Simulation summary

| formula | space group | theory | remark | energy of mixing from MoCo3 and MoRh3 in the P63/mmc structure [meV/atom] |
|---|---|---|---|---|
| orthorhombic Mo2Co5Rh | #38 | HISS | doubtful: it includes the strain energy of another functional's geometry | -149.9 |